crystal	symmetry	case	functional	remark	surface energy [J/m^2]	experimental value
HgAl2SnAs4 (mercury aluminum tin arsenide)	I-42m, No. 121	(100) face	r2SCAN	-	0.66	-
Ba-Mg-Au compound Ba3MgAu3	C2/m, No. 12	(201) face	r2SCAN	-	0.52	-
As3N(0001) slab	R-3m, No. 166	-	r2SCAN+rVV10	-	0.20	-
Hg2WO5 (mercury tungsten oxide)	P1, No. 1	(10-1) face	r2SCAN	-	0.23	-
In3CuPd2Ti3Li2(110) slab	I-4m2, No. 119	-	r2SCAN	may be polar	1.66	-
24R-silicon carbide(11-26) slab	-	-	r2SCAN	may be polar	3.38	SiC (hexagonal, P63mc): mean surface energy 3 J/m²
La2Si2As2P3H	P21	(102) surface	PBEsol	-	0.64	-
AlAgGeSe4(101) slab	I-4, No. 82	-	r2SCAN+rVV10	-	0.59	-
SrMg2Sb2 (strontium magnesium antimonide)	P-3m1, No. 164	(01-12) face	r2SCAN	-	0.62	-
GaHg2Ag2AsSe6(010) slab	Cm, No. 8	-	r2SCAN+rVV10	-	0.26	-
SiPF7(010) slab	Pmn21, No. 31	-	r2SCAN+rVV10	-	0.11	-
HgGeS(102) slab	P21/m, No. 11	-	r2SCAN+rVV10	-	0.26	-
In3S4 (indium sulfide)	Fd-3m, No. 227	(311) face	r2SCAN+rVV10	-	0.31	-
ScHfB4 (scandium hafnium boride)	P6/mmm, No. 191	(20-23) face	r2SCAN	-	3.11	-
Sc3MgN (scandium magnesium nitride)	Pm-3m, No. 221	(310) face	r2SCAN	-	1.55	-
CaSnO2H2S2(0001) slab	P-3m1, No. 164	-	r2SCAN+rVV10	-	0.12	-
Ge (germanium)	-	(111) face	r2SCAN	-	1.35	surface energy 1.1 J/m² ((111) face, fracture energy, fracture experiments)
Hg2As3P	P212121	(001) surface	r2SCAN	-	0.31	-
cubic perovskite potassium bismuthate(110) slab	-	-	r2SCAN	-	0.92	-
ordoñezite (zinc antimonate)	-	(101) face	r2SCAN	-	1.43	-
Na2LiMnF5	Ima2	(411) surface	r2SCAN+U	-	0.53	-
Pr-Hg compound PrHg6	P4/mmm, No. 123	(100) face	r2SCAN	-	0.50	-
BaPb4Se5	I4/m	(001) surface	r2SCAN+rVV10	-	0.33	-
GaSiPN4	R-3	(0001) surface	r2SCAN	-	2.39	-